Simulation summary

HoHg(100)/VN(100) was studied in r2SCAN+rVV10, where its W$_{sep}$ equals 2.70 J m⁻², its d$_{min}$ (film–substrate) equals 2.23 angstrom and its ΔΦ (HoHg relative to VN) equals -0.23 eV.
Within r2SCAN+rVV10, Au(110)/BAs(110) is found to have a d$_{min}$ (film–substrate) of 2.17 angstrom and an interface dipole potential of -0.01 eV.